Calculated properties

r²SCAN+rVV10, with faces that a learned potential relaxed and DFT didn't gives La5RhTe4 (C2/m) a formation energy of a 5 nm particle, from slabs that a learned potential relaxed and DFT didn't of -1.423 eV per atom.
the study of a defect (r²SCAN, against HSE06's band edges) gives interstitial Cu in BeSiN2 (Pca21) a defect's formation energy in mid-gap, under the growth that favours it of 5.75 eV and a mid-gap cost of interstitial Cu from its element of 5.75 eV.
In experiments on Mg0.5Zn0.5O (alloy), the band gap is 4.5 eV (film). HSEsol gives orthorhombic MgO2Zn (Pmc21, no. 26) a calculated band gap of 3.82 eV.
r2SCAN meta-GGA predicts that a (001) slab of umangite (Cu3Se2) (slab: large) has an adsorption energy of H by r2SCAN of 0.57 eV, an adsorption energy of CO by r2SCAN of -0.93 eV and an adsorption energy of H less that of CO by r2SCAN of 1.50 eV.
r2SCAN meta-GGA predicts that Ti11Mo5N15 (P4mm) has a density of 6.61 g/cm³, an energy above competing phases of 49 meV/atom, a cohesive energy of 6.36 eV/atom and a states at Fermi level of 0.34 per eV per atom.
r2SCAN meta-GGA gives tetragonal Ba8Ca2F23Li6N (I4/mmm, no. 139) a bulk modulus of 69 GPa.
r²SCAN+rVV10 predicts that monoclinic As3OsPt3Sb3Te2 (P21, no. 4) has a volume of 20.8 Å³ per atom.
r2SCAN meta-GGA gives cubic Ba6Pd24RhY6Zn8 (Pm-3m, no. 221) a formation energy of -0.72 eV per atom.
r2SCAN meta-GGA predicts that rhombohedral La2Rh (R-3m, no. 166) has a bulk modulus of 26 GPa.
r2SCAN meta-GGA gives hexagonal B6N4O3 (P-62m, no. 189) a magnetic moment of 0.00 μB per atom.
r2SCAN meta-GGA predicts that orthorhombic Al2NbTi (Cmmm, no. 65) has a magnetic moment of 0.00 μB per atom.
r2SCAN meta-GGA predicts that TaNbC2 (I41/amd) has a shear modulus of 222 GPa and a Young's modulus of 542 GPa.